Computed values

We ran r2SCAN on NaTl-type CdLi and found that its states at the Fermi level is 0.31 per eV per atom.

When MoP in P-6m2 is calculated with r2SCAN, the states at the Fermi level is 0.37 per eV per atom.

When Zn2Au3Li3 in Immm, #71 is calculated with r2SCAN, the states at the Fermi level is 0.22 per eV per atom.

When Zn3Sr in Pmmn, #59 is calculated with r2SCAN, the states at the Fermi level is 0.40 per eV per atom.